Computed values

Within r²SCAN, IrCo2Pt3 (space group P-3m1) is found to have a D(E) averaged from about 0.4 eV below to about 0.4 eV above E$_F$ of 1.017 states/eV per atom, a DOS spin polarization near E$_F$ of -33.38 % and a maximum site-projected spin moment of 2.080 μB.

cubic MnSe$_2$ (space group Pa-3) was studied in PET-OMat-S (machine-learned potential) (remark: not the ground state), where its volume equals 16.4 Å³/atom.

Within PBE, a (110) film of SrF$_2$ (≈8 Å thick, Sr → Ba substitution at the outermost Sr sites) is found to have a CBM depth below vacuum of 0.77 eV.

Within BLYP, LaLuTa2O8 (space group P2) is found to have a reciprocal of the direction-averaged inverse hole effective mass of 3.362 m_e and a LuTaO$_4$–LaTaO$_4$ mixing energy (P2/c endmembers as reference) of 20.24 meV atom⁻¹.